Simulation summary

Compound  Space group  Case  Functional  Remark  Result
monoclinic hafnium oxide  -  Ca atom occupying a Hf lattice site next to the H interstitial, total spin moment of 1 μB in the -2 charge state and 0 μB in the -3 charge state, with a metastable structure in the -2 charge state  DD-r²SCAN  one charge is never the lowest (negative U); the pair isn't bound at some charges  transition level above valence band (-2/-3) 3.51 eV; transition level below conduction band (-2/-3) 3.07 eV
HfO$_{2}$:(Mg,W) in the polar Pca2₁ phase, on 3.12% and 3.12% of cation sites respectively  -  zero stress, one Hf$_{30}$MgWO$_{64}$ SQS supercell, coherent switching, oxygen moving across the cation planes, Pbcm pathway  r²SCAN  the same calculation in r2SCAN+rVV10 missed its lab check; real films switch at far lower fields  intrinsic coercive field from the path's steepest slope (forward) 19.0 MV/cm; intrinsic coercive field from the path's steepest slope (backward) 19.1 MV/cm
α-quartz SiO2(0001) with 9.7 geminal silanols per nm², after 9.7 exchanges per nm² of OH for Cl  -  one impact of a neutral 25 eV Ar atom, incident along the normal, on a line that passes 1.93 Å from Cl 0.7 Å above the top and 0.54 Å from O 1.4 Å below the top, slab at 0 K  r²SCAN molecular dynamics  not checked against measurements; a longer run might end differently; one trajectory, not a mean  relaxed depth of the Ar that stays (below the host's highest atom, negative above it) -3.2 Å; distance from the Ar that stays to the nearest Cl atom (after relaxing) 3.65 Å; number of the slab's bonds left broken (between the atoms that remain, after relaxing) 0.00
reaction Ir(hfac)(CO)2* → Ir(hfac)(CO)* + CO* on Ir(111) precovered with 4.3 C2H5 per nm²  -  1.61 nm² cell, hfac: hexafluoroacetylacetonate  r²SCAN+rVV10//rev-vdW-DF2  the same calculation in rev-vdW-DF2 missed its lab check on clean surfaces' barriers  activation barrier from the adsorbed reactant 0.29 eV; energy of the transition state less that on the clean surface, both relative to the gas 1.17 eV
β-Si$_{3}$N$_{4}$ (0001) surface without adsorbates  -  B atom (bonded to 4 H and B; 1.8 Å above the adsorbate-free surface's top heavy atom) of intact adsorbed B2H6, at a coverage of 0.67/nm²  HSE06 ΔSCF on r²SCAN+rVV10 geometries  its lab check passed, but had no case like this; the surface is metastable, as it has a lower form; at best metastable, as a reacted form is lower  core-level B 1s binding energy (from the vacuum level of the adsorbate-free surface, calibrated to one measured line) 196.84 eV
the aqueous cleavage of the Si-O bond of Si(CH3)2-O in the ring Si(CH3)2O(SiH2O) (a cluster model of a low-k organosilicate) by water  -  3 further explicit waters, in pure water, associative path  r²SCAN-D4/SMD//B3LYP-D4  this method missed its lab check; the change with temperature is unreliable  log10 of the Eyring rate per bond in s⁻¹ (80 °C, in pure water) 4.7; log10 of the Eyring rate per bond in s⁻¹ (160 °C, in pure water) 4.7
ScAl$_{2}$  Fd$\bar{3}$m  freestanding (111) thin film (t = 1.09 nm), slab of 9 atomic planes cleaved to leave Al 1.64 Å above the underlying Sc plane on each face, conduction along [10$\bar{1}$] at 300 K  RPBE on rescaled r²SCAN geometries  not checked against measurements  ballistic conductance per width 7.43 G₀/nm; ballistic conductance per cross-sectional area 0.522 ×10¹⁵ S/m²; ratio to the bulk's ballistic conductance per area 0.979; ratio to the bulk's conductivity (at the same constant relaxation time) 0.953
zircon-type ZrSiO$_{4}$  -  Y atom occupying a Zr lattice site next to the H interstitial, charge -1, spin 1/2, about C1 symmetry, nucleus: Zr with 8 O at 2.16 to 2.35 Å and 1 H at 2.55 Å, with the most spin  HSE  this charge is never the stable one  net spin on the atom (in its Voronoi cell) 0.722 electrons; net s spin on the atom (in its PAW sphere) 0.063 electrons; net p spin on the atom (in its PAW sphere) -0.003 electrons; net d spin on the atom (in its PAW sphere) 0.573 electrons; net f spin on the atom (in its PAW sphere) 0.001 electrons
amorphous Ga$_{2}$O$_{3}$  -  O atom (bonded to 3 Ga; 2.50 Å from the defect) at an O vacancy (charge 0; the missing O was bonded to 3 Ga; nearest metals Ga at 1.4 Å, Ga at 1.5 Å, Ga at 2.3 Å, Ga at 3.3 Å and Ga at 3.3 Å)  r²SCAN  not checked against measurements; a learned potential made the glass; with the core hole its sign may differ  initial-state O 1s binding-energy shift (relative to its element's mean in the defect-free film) -0.05 eV; initial-state O 1s binding-energy shift (relative to the same atom without the defect) 0.33 eV
reaction Ni(CO)$_{4}$* → Ni(CO)$_{3}$* + CO* on Ni/Si-terminated NiSi(111) precovered with 2.6 N(CH$_{3}$)$_{2}$ per nm²  -  slab cell with a surface area of 1.16 nm²  r²SCAN+rVV10//rev-vdW-DF2  the same calculation in rev-vdW-DF2 missed its lab check on clean surfaces' barriers; the layer rearranges into a higher form than its reference, and a lower one may exist; any barrier to entering the layer is left out  energy of the transition state relative to the gas-phase reactant -0.27 eV
the aqueous cleavage of the Si-Si bond of SiH2-Si on an edge of a ten-atom cage cut from silicon and capped with H, as on a (100) face (a cluster model of silicon) by HF2⁻ with NH4⁺  -  3 further explicit waters, etchant at 1 mol/L, its parts already together, associative path  r²SCAN-D4/SMD//B3LYP-D4  this method missed its lab check  Gibbs energy of the reactant complex relative to the separated reactants (25 °C) 26.6 kJ/mol; Gibbs energy of the first transition state relative to the separated reactants (Si-F forms and 2 H transfers, 25 °C) 74.2 kJ/mol; Gibbs energy of the first intermediate relative to the separated reactants (adduct, 25 °C) 61.0 kJ/mol; Gibbs energy of the second intermediate relative to the separated reactants (with the bond broken and a new group on the center, 25 °C) 92.6 kJ/mol; Gibbs energy of the third transition state relative to the separated reactants (H transfer, 25 °C) 97.6 kJ/mol; Gibbs energy of the product complex relative to the separated reactants (25 °C) -30.8 kJ/mol
reaction Ru(PhEt)(chd)* + O* → Ru(PhEt)* + cyclo[CH(O)CH2CH2CHCHCH]* on Ru(0001) precovered with 5.0 O per nm²  -  1.59 nm² cell, PhEt: ethylbenzene, chd: 1,3-cyclohexadiene  harmonic transition-state theory on optB88-vdW//rev-vdW-DF2  the same calculation in rev-vdW-DF2 missed its lab check on clean surfaces' barriers; the barrier may be too high, as the path starts above the reactants' lowest state; the path may rise further; only an estimate, as no saddle converged; may be too fast, as any rise to the separated fragments isn't counted  log10 of the forward rate constant in s⁻¹ (200 °C, per site at unit coverages) -11.8; log10 of the forward rate constant in s⁻¹ (300 °C, per site at unit coverages) -7.1; log10 of the forward rate constant in s⁻¹ (400 °C, per site at unit coverages) -3.7